First-principles data

We ran r²SCAN on orthorhombic Ba1 Cl1 F2 Li1 in Cmcm and found that its effective hole mass along the crystallographic c axis is 1.5 m_0.
When trigonal K$_{3}$ErV$_{2}$O$_{8}$ (potassium erbium vanadium oxide) in P$\bar{3}$m1 is calculated with r²SCAN, the elastic shear modulus is 27.8 GPa, the Young's modulus is 70.5 GPa, the Poisson coefficient is 0.27, the volumetric mass density is 3.79 g/cm3, the hydrostatic bulk modulus is 49.4 GPa and the universal elastic anisotropy index is 1.9.
We ran r²SCAN on orthorhombic intermetallic LaRh$_{2}$Sn in Pmmn and found that its average partial charge on lanthanum by Bader partitioning is 1.55 e, its average partial charge on rhodium by Bader partitioning is -0.86 e and its average partial charge on tin by Bader partitioning is 0.17 e.
When Sc3Al in P63/mmc is calculated with r²SCAN, the Bader volume averaged over Sc sites is 15.6 Å3 and the Bader volume averaged over Al sites is 36.8 Å3.
When monoclinic H1 I2 Tl1 in P2$_{1}$/c is calculated with r2SCAN+rVV10, the main component V$_{zz}$ of the EFG tensor at Tl is 6.82 ×10²¹ V/m², the Tl-site field-gradient asymmetry parameter is 1, the main component V$_{zz}$ of the EFG tensor at H is 0.83 ×10²¹ V/m², the H-site field-gradient asymmetry parameter is 0.06, the absolute value of the nuclear quadrupole coupling constant of hydrogen is 0.057 MHz and the highest-frequency H NQR line is 0.044 MHz.
When LaAu in Cmcm is calculated with r²SCAN, the density of states at the Fermi energy including spin-orbit interaction is 0.63 per eV per atom.
When tetragonal intermetallic Y$_{2}$MgAu$_{3}$Zn$_{4}$ in P$\bar{4}$m2 is calculated with r²SCAN, the yttrium 4d density of states at the Fermi energy per eV per yttrium atom is 0.96, the gold 5d density of states at the Fermi energy per eV per gold atom is 0.071 and the zinc 3d density of states at the Fermi energy per eV per zinc atom is 0.008.
We ran r²SCAN on Sr4TiN4 in P-1 and found that its dE_g/dP is 31.4 meV/GPa, its calculated hydrostatic deformation potential of the gap (dE_g/dlnV) is -2.46 eV, its calculated hydrostatic deformation potential of the lowest direct gap (dE/d ln V) is -2.94 eV and its hydrostatic bulk modulus is 78.2 GPa.
We ran r2SCAN+rVV10 on C14H18F2N6O6 in P-1 and found that its elastic constant C$_{44}$ is 10.9 GPa, its elastic constant C$_{55}$ is 14.8 GPa, its elastic constant C$_{66}$ is 20.2 GPa, its elastic constant C$_{14}$ is 5.6 GPa, its elastic constant C$_{15}$ is -3.9 GPa and its elastic constant C$_{16}$ is -17.8 GPa.
We ran r²SCAN on hexagonal intermetallic LaAg$_{5}$ in P6/mmm and found that its La 5d orbital occupancy per atom is 2.2, its occupied La 5d band center relative to the Fermi level is -1.93 eV, its La 4f orbital occupancy per atom is 0.1, its occupied La 4f band center relative to the Fermi level is -2.35 eV, its Ag 4d orbital occupancy per atom is 9.8 and its occupied Ag 4d band center relative to the Fermi level is -4.72 eV.
We ran r2SCAN+U+rVV10 on monoclinic KLiCo$_{2}$Cl$_{6}$ (potassium lithium cobalt chloride) in C2/c and found that its average partial charge on potassium by Bader partitioning is 0.87 e, its average partial charge on lithium by Bader partitioning is 0.90 e, its average partial charge on cobalt by Bader partitioning is 1.24 e and its average partial charge on chlorine by Bader partitioning is -0.71 e.
When hexagonal CaNb$_{3}$Se$_{6}$ (calcium niobium selenide) in P6$_{3}$/mcm is calculated with r²SCAN, the color coordinate L* is 69, the a* (CIELAB colour) is -3, the CIELAB b* is 1 and the C*$_{ab}$ is 3.